{"compound": "rhombohedral GaB4N3P2", "space_group": "R3m, #160", "method": "GFN1-xTB (tight binding)", "remark": "doubtful: the gap is so narrow that the bands may be crossed or inverted", "theoretical band gap E_g [eV]": 0.1}